Calculated properties

CaH$_{4}$Mg (space group P2$_{1}$/m, #11) (-2.25% (010) biaxial strain) was studied in PET-OMat-S (machine-learned potential), where its lowest Γ-point phonon frequency excluding acoustic modes (imaginary reported as negative) equals 105.7 1/cm.